Simulation summary

MgTe3 (#229) by r2SCAN+rVV10 -> fraction of incident solar radiation absorbed by a flat surface 17 %, Q_LSP (−ε′/ε″) at 532 nm 3.06, R(532 nm) 80 %, visible light transmission (VLT) at 10 nm film thickness 71 %
AcBiTe (#11), wavelength: 633, thickness: 10 by r²SCAN -> fraction of incident solar radiation absorbed by a flat surface 51 %, visible light transmission (VLT) at 10 nm film thickness 67 %, hyperbolic window width ΔE 1.08 eV, reflectance contrast between polarisations at 633 nm 15 points